transition-state theory on optB88-vdW//r2SCAN+rVV10 gives the reaction O-[C4H12NSi]* + Hf(OiPr)4 → O-Hf(OiPr)3* + [C4H12NSi]OiPr (Hf(OiPr)4 = tetraisopropoxohafnium) at a full inhibitor layer of bis(dimethylamino)dimethylsilane (bound by SiMe2(NMe2)2 + H* → SiC4H12N* + C2H7N; 1.7 per nm²), less one molecule per cell, on OH-terminated amorphous HfO2 (6.7 OH nm⁻²) (1.19 nm² cell, gas at 10 Pa) (remark: not checked against measurements; crowded by its periodic images; one patch of a glass that a learned potential made; with estimated vibrations) a lg(k/s⁻¹) for the reaction starting from the adsorbed state, 250 °C of -2.6. transition-state theory on optB88-vdW//r2SCAN+rVV10 predicts that the reaction Hf(NMe2)4 → C8H23HfN4* + H* (by C-H scission; Hf(NMe2)4 = tetrakis(dimethylamido)hafnium) at a full inhibitor layer of butyltrihydroxysilane (bound by Si(nBu)(OH)3 → SiC4H11O3* + ½ H2; 5.1 per nm²), less one molecule per cell, on clean Ru(0001) surface (1.57 nm² cell, gas at 10 Pa) (remark: not checked against measurements; from a constrained structure, not a true saddle; the reference layer relaxed to a lower form; with estimated vibrations) has a lg(k/s⁻¹) for the reaction starting from the adsorbed state, 250 °C of -15.9. transition-state theory on optB88-vdW//r2SCAN+rVV10 predicts that the reaction SiH3(NSi2H6) → SiH3* + NSi2H6* at a full inhibitor layer of butanethiol (bound by BuSH → C4H9S* + ½ H2; 6.1 per nm²), less one molecule per cell, on bare W(110) (1.48 nm² cell, gas at 10 Pa) (remark: not checked against measurements; from a constrained structure, not a true saddle; other bonds change too; the inhibitors move aside, over an unknown barrier; the reference layer relaxed to a lower form; the top may be a constrained point on the way into the layer; with estimated vibrations) has a lg(k/s⁻¹) for the reaction starting from the adsorbed state, 250 °C of 4.0. transition-state theory on rev-vdW-DF2//r2SCAN+rVV10 predicts that the reaction Ru(tmm)(CO)3 → Ru(tmm)(CO)2* + CO (Ru(tmm)(CO)3 = tricarbonyl(trimethylenemethane)ruthenium) at a full inhibitor layer of (dimethylamino)dimethyl(octyl)silane (bound by SiMe2(nOct)(NMe2) + H* → SiC10H23* + C2H7N; 2.8 per nm²) on OH-terminated amorphous SiO2 (4.1 OH nm⁻²) (1.45 nm² cell, gas at 10 Pa) (remark: not checked against measurements; from a constrained structure, not a true saddle; one patch of a glass that a learned potential made; the slab has a lower form; with estimated vibrations) has a lg(k/s⁻¹) for the reaction starting from the adsorbed state, 250 °C of -30.4. transition-state theory on rev-vdW-DF2//r2SCAN+rVV10 predicts that the reaction Ru(EtCp)(dmpd) → Ru(dmpd)* + EtCp* (Ru(EtCp)(dmpd) = (2,4-dimethylpentadienyl)(ethylcyclopentadienyl)ruthenium) at a full inhibitor layer of butanethiol (bound by BuSH → C4H9S* + ½ H2; 6.1 per nm²), less one molecule per cell, on bare Cu(111) (1.48 nm² cell, gas at 10 Pa) (remark: not checked against measurements; a surface atom is drawn up, over an unknown barrier; from a constrained structure, not a true saddle; its electronic state is in doubt; with estimated vibrations) has a lg(k/s⁻¹) for the reaction starting from the adsorbed state, 250 °C of -27.2.